Calculated properties

Compound, Symmetry, Case, Theory, Sb Mössbauer isomer shift with respect to InSb [mm/s], Sb quadrupole interaction eQV_zz [mm/s], Electric field gradient Vzz at Sb [×10²¹ V/m²], Quadrupole asymmetry parameter for antimony
BaZnSbF, #129, antimony-121 Mössbauer spectra, DFT (r2SCAN), 0.94, 1.63, -3.71, 0.00
Ce3Sb2N2, #12, antimony-121 Mössbauer spectra, DFT (r2SCAN), 0.23, -7.23, 16.5, 0.14
FeSnSbO6, #102, antimony-121 Mössbauer spectra, DFT (r2SCAN), 8.21, 2.04, -4.66, 0.41
Bi2SbS4Br, #12, antimony-121 Mössbauer spectra, r²SCAN+rVV10, -8.60, 0.41, 0.94, 0.98
Zr4Sb3, #220, antimony-121 Mössbauer spectra, DFT (r2SCAN), 1.99, -2.45, 5.60, 0.00
Ti2VSb, #131, antimony-121 Mössbauer spectra, DFT (r2SCAN), 3.12, 2.17, -4.94, 0.93
Ti4ZnC2Sb, #187, antimony-121 Mössbauer spectra, DFT (r2SCAN), -0.22, 12.51, -28.5, 0.00
Tb3Au3Sb4, #220, antimony-121 Mössbauer spectra, DFT (r2SCAN), 0.48, 9.77, -22.3, 0.00
MgNi6Sb, #25, antimony-121 Mössbauer spectra, DFT (r2SCAN), 3.64, 0.98, -2.23, 0.94
ordered Sr3Sb0.5P1.5, #11, antimony-121 Mössbauer spectra, r²SCAN+rVV10, 1.48, 1.94, -4.43, 0.81
CoSb2S2O4F12, #2, antimony-121 Mössbauer spectra, r²SCAN+rVV10, 9.79, 3.33, -7.59, 0.38
TiTaSbO6, #163, antimony-121 Mössbauer spectra, DFT (r2SCAN), -11.32, 1.03, -2.34, 0.00
YPdSb, #186, antimony-121 Mössbauer spectra, DFT (r2SCAN), 2.02, -2.91, 6.64, 0.00
BaSrAu2Sb2, #164, antimony-121 Mössbauer spectra, r²SCAN+rVV10, 1.20, 10.10, -23.0, 0.00
NiPd2Sb6, #162, antimony-121 Mössbauer spectra, DFT (r2SCAN), -1.21, -3.01, 6.86, 0.57
Ag2SbTe5, #2, antimony-121 Mössbauer spectra, r²SCAN+rVV10, -4.02, -2.96, 6.75, 0.04